Simulation summary

DFT-r2SCAN predicts that KRbIn2As2O in #8 has a frequency of the lowest Γ-point optical mode (negative values denote imaginary frequencies) of 66.47 1/cm.
r2SCAN+SOC gives RhAl$_{3}$S$_{6}$ in R-3 (+0.8% [0001] uniaxial strain) a computed energy gap of 1.3 eV.
DFT-HSE06 predicts that Ca$_{2}$SnGeSe$_{4}$ in P2/m has a volume per atom of 26 Å³ per atom.
rSCAN predicts that Al$_{5}$As$_{3}$Se$_{3}$ in Pmm2 (remark: doubtful: it includes the strain energy of another functional's geometry) has a heat of formation of -0.8 eV atom⁻¹.
SevenNet-0+D3(BJ) (machine-learned potential) gives CaCdF2Cl2 in P2/m an incompressibility of 28 GPa.
DFT-r2SCAN gives Cs$_{2}$SnBrI$_{3}$ in Immm a hole conductivity effective mass (directional harmonic mean) of 0.144 m_0.
rev-vdW-DF2 gives Sc$_{6}$Al$_{2}$CN in Fm-3m (-1.2% [111] uniaxial strain) a computed energy gap of 0.0 eV.
HISS gives TiAu$_{2}$ in I4/mmm a magnetic moment of 0.3 μB per atom.
vdW-DF2 gives TiZrSnS$_{6}$ in Cm a conduction-band effective mass of 0.82 m_0.
MVS predicts that NaAg$_{4}$Cl$_{5}$ in I4/mmm has a hole conductivity effective mass (directional harmonic mean) of 0.876 m_0.
r2SCAN+rVV10 predicts that WMo3Te8 in Imm2 (-1.5% biaxial strain in the (010) plane) has a volume per atom of 25 Å³ per atom.
DFT-r2SCAN gives Hf$_{3}$TiIn in Imm2 (+1% [100] uniaxial strain) a longest In bond length in the first coordination shell of 3.293 angstrom and an average transverse strain of -0.433 %.
rVV10 gives TiSnPtS$_{6}$ in P3m1 a volume per atom of 21 Å³ per atom.
DFT-HSE06 predicts that AgIn4 in C2/m (remark: without LO-TO splitting) has an ω$_{max}$(Γ) of 120 1/cm.
RS-DDH+SOC gives Li$_{2}$CaMgBr$_{6}$ in R3 a computed energy gap of 6.6 eV.
DFT-PBEsol gives BeCd$_{4}$S$_{2}$Te$_{3}$ in R3m an incompressibility of 50 GPa.
DFT-PBEsol predicts that NbNi$_{4}$ in I4/m has a density of states N(E) averaged over approximately E$_{F}$ ± 0.2 eV of 1.177 states/eV per atom, a G$_{H}$ of 81.65 GPa, a Young's modulus (Voigt–Reuss–Hill average) of 219.2 GPa, a C11 of 318.9 GPa, a C12 of 175.3 GPa and a C13 of 197.6 GPa.
DFT-r2SCAN gives Au$_{2}$AgZn in P4/mmm a cell parameter a of 3.017 angstrom, a length of lattice vector c of 7.253 angstrom, a calculated density of 14.27 g/cm^3, an average nearest-neighbor distance ⟨d$_{NN}$⟩ of 2.748 angstrom, a minimum first-shell distance around Ag of 2.911 angstrom and a longest Ag bond length in the first coordination shell of 3.017 angstrom.
DFT-PBEsol gives ZrMnPt in P4/nmm (remark: not the ground state) a frequency of the lowest Γ-point optical mode (negative values denote imaginary frequencies) of 73.21 1/cm.
DFT-r2SCAN gives In$_{2}$GaBSb$_{2}$As$_{2}$ in Pmm2 (in the In$_{2}$GaBSb$_{2}$P$_{2}$ lattice) a density of states N(E) averaged over approximately E$_{F}$ ± 0.2 eV of 0.085 states/eV per atom.
DFT-r2SCAN gives SnGe$_{4}$C in I-4m2 (pressurized to 3 GPa) a cell parameter a of 3.799 angstrom, a length of lattice vector c of 16.55 angstrom, a calculated density of 5.859 g/cm^3, an average nearest-neighbor distance ⟨d$_{NN}$⟩ of 2.296 angstrom, a minimum first-shell distance around Sn of 2.530 angstrom and a longest Sn bond length in the first coordination shell of 2.530 angstrom.
DFT-PBEsol predicts that RbAg$_{2}$H$_{3}$ in Immm has a frequency of the lowest Γ-point optical mode (negative values denote imaginary frequencies) of -570.6 1/cm.
CHGNet 0.3.0 (machine-learned potential) gives Mg$_{2}$LaHgP$_{3}$ in P6$_{3}$/mmc (+2.4% [11-20] uniaxial strain) a volume per atom of 24 Å³ per atom.
MACE-MPA-0 (machine-learned potential) gives TiVGe in I4/mmm a heat of formation of -0.6 eV atom⁻¹.
DFT-PBEsol gives MgBeGe$_{2}$P$_{4}$ in I-4 ((001) biaxial strain, ε$_{∥}$ = -3.6%, ε$_{⊥}$ = 0) a frequency of the lowest Γ-point optical mode (negative values denote imaginary frequencies) of 90.12 1/cm.
DFT (LDA) gives ordered Ba$_{0.25}$Sr$_{0.75}$C$_{2}$ in C2 (remark: doubtful: the cell isn't fully relaxed) a volume per atom of 19 Å³ per atom.
PET-OMat-S+D3(BJ) (machine-learned potential) gives Li$_{4}$CaBi$_{2}$ in R-3m (remark: without LO-TO splitting) an ω$_{max}$(Γ) of 397 1/cm.
DFT-HSE06 gives Sc$_{2}$CrAuC in P4/mmm (pressurized to 4 GPa) a frequency of the lowest Γ-point optical mode (negative values denote imaginary frequencies) of 83.50 1/cm.
DFT-PBEsol predicts that HfNi$_{5}$ in Cmmm (under biaxial strain of -3% in the (100) plane) (remark: without LO-TO splitting) has an ω$_{max}$(Γ) of 286 1/cm.
DFT-PBEsol predicts that Tl$_{2}$NaIrF$_{6}$ in Fm-3m has a conduction-band effective mass of 0.52 m_0.
r2SCAN+SOC gives Ba$_{2}$AuIn$_{3}$ in Cm a heat of formation of -0.7 eV atom⁻¹.
DFT (LDA) gives Ta$_{2}$W$_{5}$ in R-3m a density of states N(E) averaged over approximately E$_{F}$ ± 0.2 eV of 0.367 states/eV per atom.